DFT results

crystal, space group, case, theory, remark, formation energy [eV]
TaNbCu2Al2, Amm2, "neutral Cu-on-Al antisite (next to 2 Al, 4 Cu, 3 Nb and 3 Ta), 36-atom cell, from the pure elements", rev-vdW-DF2, doubtful: it includes the strain energy of another functional's geometry, 1.05
Sn2Si5CGe6, #1, "Si_Sn^0 (site 2 of 2), 28-atom supercell, referenced to the pure elements", N12, doubtful: it includes the strain energy of another functional's geometry, -0.37
MgZn5S5Se, #156, "V_S^0 (site 3 of 5), 36-atom supercell, referenced to the pure elements", PBEsol, -, 3.89
Ni2AgZnF8, #65, "V_F^0 (next to 1 Ag, 1 F and 2 Ni), 24-atom supercell, referenced to the pure elements", r2SCAN, not the ground state, 2.57
Ba5Ag2Sn, #69, "Ag_i^0, 32-atom supercell, referenced to the pure elements", HSE06, doubtful: it includes the strain energy of another functional's geometry, 0.49
ordered W0.25Mo0.75S0.75Te1.25, #6, "S_Te^0 (site 2 of 5), 24-atom supercell, referenced to the pure elements", HSE06, doubtful: it includes the strain energy of another functional's geometry, -0.72
TiNbGa6, P4/mmm, "neutral Nb vacancy, 32-atom cell, from the pure elements", r2SCAN, -, 1.84
Cd4Hg2SeTe5, #156, "Cd_Hg^0 (next to 1 Se and 3 Te), 36-atom supercell, referenced to the pure elements", PBEsol, -, -0.53
TiNiGe, #157, "V_Ge^0 (next to 6 Ni and 3 Ti), 27-atom supercell, referenced to the pure elements", PET-OMat-S (machine-learned potential), -, 2.07
V12AuGa3, Pmmm, "neutral Ga vacancy (site 2 of 2), 32-atom cell, from the pure elements", r2SCAN+SOC, doubtful: it includes the strain energy of another functional's geometry, 4.03
Sr2MgRhO6, #87, "V_Sr^0, 30-atom supercell, referenced to the pure elements", r2SCAN, not the ground state, 9.46
RuPtNi2Al4, #123, "Pt_Al^0, 32-atom supercell, referenced to the pure elements", PBEsol, -, 0.98
SrPt2Zn4, #136, "Sr_i^0, 28-atom supercell, referenced to the pure elements", PBEsol, -, 3.21
ordered Ga0.5Al0.5As, #156, "V_Al^0 (site 2 of 3), 36-atom supercell, referenced to the pure elements", PET-OMat-S (machine-learned potential), -, 3.62
Ca2MgZn4Al3, #115, "V_Zn^0 (site 2 of 3), 30-atom supercell, referenced to the pure elements", PET-OMAD-S (machine-learned potential), -, 0.98
ordered Hf1.5Zr0.5CS, #156, "V_Hf^0 (site 2 of 3), 32-atom supercell, referenced to the pure elements", r2SCAN-L, doubtful: it includes the strain energy of another functional's geometry, 3.53
Sc2Ti2Sn2O, I4/mmm, "neutral O vacancy, 35-atom cell, from the pure elements", r2SCAN+D3(BJ)-ATM, -, 5.61
Ti3Cu4Si2, #189, "Ti_Cu^0 (9-fold site), 27-atom supercell, referenced to the pure elements", SevenNet-0 (machine-learned potential), -, 0.98
Nb2CuC, #194, "V_Cu^0, 32-atom supercell, referenced to the pure elements", optB86b-vdW, doubtful: it includes the strain energy of another functional's geometry, 1.36
Ge3Si6C, #44, "Si_Ge^0 (site 1 of 3), 50-atom supercell, referenced to the pure elements", PET-OMat-S (machine-learned potential), -, -0.12
NiV2F12, #2, "Ni_V^0, 45-atom supercell, referenced to the pure elements", r2SCAN, doubtful: it includes the strain energy of another functional's geometry, 9.18
ordered Hg0.375Zn0.625S0.625Se0.375, #156, "V_Se^0 (next to 4 Zn), 48-atom supercell, referenced to the pure elements", HSE06, doubtful: it includes the strain energy of another functional's geometry, 3.85
Mg2Pd4In3, P-3m1, "neutral In vacancy (14-fold site), 36-atom cell, from the pure elements", r2SCAN+SOC, doubtful: it includes the strain energy of another functional's geometry, 0.68
ZrNiSi, #44, "Zr_i^0, 24-atom supercell, referenced to the pure elements", r2SCAN, -, 4.38
ordered ZnS0.25Se0.25Te0.5, #25, "Te_Zn^0 (next to 2 Se and 2 Te), 32-atom supercell, referenced to the pure elements", r2SCAN+D4, -, 3.60
VSi2, #139, "v_Si^0, 27-atom host supercell, V-rich regime", PBEsol, -, 2.54
ordered Ba0.5Sr0.5Zn, #123, "Ba_i^0, 32-atom supercell, referenced to the pure elements", MACE-MPA-0 (machine-learned potential), -, 1.65
YZnGa5, P4/mmm, "neutral Zn vacancy, 28-atom cell, from the pure elements", r2SCAN, -, -0.08
ScPdCuSn, #216, "H_i^0, 32-atom supercell, referenced to the pure elements", PBEsol, -, 0.40
Ga6PAs5, #115, "V_Ga^0 (site 2 of 3), 24-atom supercell, referenced to the pure elements", r2SCAN-L, doubtful: it includes the strain energy of another functional's geometry, 3.39
ordered Cd2Sn2.5Ge0.5O8, #2, "V_O^0 (site 4 of 8), 52-atom supercell, referenced to the pure elements", PBEsol, doubtful: the cell isn't fully relaxed, 3.25
Ag9Ga2Sn, #123, "V_Ag^0 (site 2 of 4), 24-atom supercell, referenced to the pure elements", LDA, doubtful: it includes the strain energy of another functional's geometry, 1.02